At the hybrid DFT (HSE06) level, Sc<sub>Zr</sub> (site 1 of 2) in Hf<sub>4</sub>Zr<sub>3</sub>Ti (space group Pmn2<sub>1</sub>, orthorhombic) (1/12 substitution) shows a ΔE<sub>sub</sub> of -0.1 eV.
According to MACE-MPA-0 (machine-learned potential), Al<sub>Ga</sub> (site 6 of 6) in Ga<sub>6</sub>NP<sub>2</sub>As<sub>3</sub> (space group Pm, monoclinic) (1/12 substitution) has a ΔE<sub>sub</sub> of -0.3 eV.
According to DFT-PBEsol, Fe<sub>Ni</sub> in La<sub>2</sub>Ni<sub>2</sub>Ga (space group P4/mbm, tetragonal) (1/12 substitution) has a ΔE<sub>sub</sub> of 1.2 eV.
At the PET-OMAD-S (machine-learned potential) level, Ge<sub>Al</sub> (site 2 of 2) in Sc<sub>2</sub>InAl<sub>3</sub>N<sub>6</sub> (space group P-3m1, trigonal) (1/12 substitution) shows a ΔE<sub>sub</sub> of 2.9 eV.
According to hybrid DFT (HSE06), W<sub>Ti</sub> in ZrTi<sub>4</sub> (space group C2/m, monoclinic) (1/24 substitution) has a ΔE<sub>sub</sub> of 0.6 eV.
At the rVV10 level, Sb<sub>Te</sub> (site 1 of 4) in WSTe (space group P1, triclinic) (1/8 substitution) (remark: doubtful: it relaxed to a cell whose proportions differ from the given one's by over 8%) shows a ΔE<sub>sub</sub> of 0.9 eV.
At the DFT (r2SCAN) level, F<sub>O</sub> (4-fold site) in Rb<sub>2</sub>Li<sub>2</sub>ThO<sub>4</sub> (space group C2/m, monoclinic) (1/16 substitution) shows a ΔE<sub>sub</sub> of 1.0 eV.
At the rVV10 level, Cl<sub>S</sub> (site 1 of 2) in SnPtS<sub>2</sub>Te<sub>2</sub> (space group P3m1, trigonal) (1/8 substitution) (remark: doubtful: it relaxed to a cell whose proportions differ from the given one's by over 8%) shows a ΔE<sub>sub</sub> of -0.7 eV.
At the MS0 level, Cd<sub>In</sub> in HfPdAgIn (space group F-43m, cubic) (1/8 substitution) (remark: doubtful: it includes the strain energy of another functional's geometry) shows a ΔE<sub>sub</sub> of 0.4 eV.
At the r2SCAN+SOC level, In<sub>Ag</sub> in SrAg<sub>3</sub>Al<sub>2</sub> (space group P6/mmm, hexagonal) (1/18 substitution) (remark: doubtful: it includes the strain energy of another functional's geometry) shows a ΔE<sub>sub</sub> of 0.0 eV.
At the DFT (LDA) level, Pb substituting for Y in YB6 (space group Pm-3m) (1 in 8) (remark: doubtful: it includes the strain energy of another functional's geometry) shows a ΔE<sub>sub</sub> of 4.6 eV.
At the r2SCAN+rVV10 level, Pb<sub>Al</sub> (site 3 of 3) in Ag<sub>3</sub>InAl<sub>2</sub>Se<sub>6</sub> (space group I-4, tetragonal) (1/4 substitution) (remark: doubtful: it includes the strain energy of another functional's geometry) shows a ΔE<sub>sub</sub> of 2.3 eV.